* Ag₃GeP₇ [P2₁/m, No. 11]: hybrid DFT (HSE06) calculated lowest direct bandgap 0.85 eV
* Y₅SnTe₅ [C2/m, No. 12], Caᵢ center: r2SCAN+rVV10 binding energy of a single interstitial Ca atom 1.82 eV, voltage on addition of one Ca atom 0.91 V, partial atomic volume of a single added Ca atom 6.4 Å3, ΔM_tot of the cell on adding one Ca atom 0.00 Bohr magnetons
* TiNF [Pmmn, No. 59]: DFT (r2SCAN) (remark: or more) heaviest principal electron mass 50 m₀, maximum eigenvalue of the hole effective-mass tensor 50 m₀
* KRuP [P4/nmm]: r2SCAN+rVV10 mean specific surface energy of the Wulff polyhedron 0.24 J/m², area fraction of the dominant facet family in the Wulff shape 86 %, Wulff shape flatness 11.39, equilibrium crystal shape (ECS) elongation 1, sphericity (Wulff construction) 0.41